Simulation summary

InAgTi2 in P4mm by optB88-vdW → electronic density of states near the Fermi level (within about 0.2 eV) 0.989 states/eV per atom, Fermi velocity averaged over the Fermi surface 2.602 10⁵ m/s